Calculated properties

Q: What does RPBE//r2SCAN+rVV10 give for the reaction Zr* + 4 F* → Zr vacancy + ZrF4(g) at a top Zr atom (originally bonded to already come out onto the surface, 6.4 Å from its site, and has 6 F) on fluorinated monoclinic ZrO2(-111), with 18.0 F per nm² (in a rebuilt form of the surface, 1.33 nm² cell) (remark: not checked against measurements; the surface has many rebuilt forms, and lower ones may exist; the surface is metastable, as it has a lower form)?
A: The energy to desorb the etch product is 0.90 eV.

Q: What does r2SCAN+rVV10 give for bis(ethylcyclopentadienyl)ruthenium adsorbed on a full inhibitor layer of 3-hexyne (bound by hexyne → C6H9* + ½ H2; 3.3 per nm²), less one molecule per cell, on bare Mo(110) (1.54 nm² cell) (remark: not checked against measurements)?
A: The E_ads of the molecule (negative = bound) is -0.72 eV.

Q: What does binary-encounter-Bethe (BEB) theory on Hartree-Fock orbitals with an ωB97M-V threshold give for gaseous Zr(CF3)Cl3 (name: trichloro(trifluoromethyl)zirconium) (remark: not checked against measurements; Hartree-Fock's electronic state may differ from DFT's)?
A: The total EI cross section (100 eV) is 15.7 Å², the total EI cross section (200 eV) is 13.2 Å², the total EI cross section (500 eV) is 8.10 Å² and the total EI cross section (1000 eV) is 5.01 Å².

Q: What does r2SCAN-D4//ωB97X-D3(BJ) give for the gas-phase dissociation MgCl(NHMe) → MgCl + NHMe (remark: not checked against measurements)?
A: The bond dissociation energy at 0 K is 2.85 eV.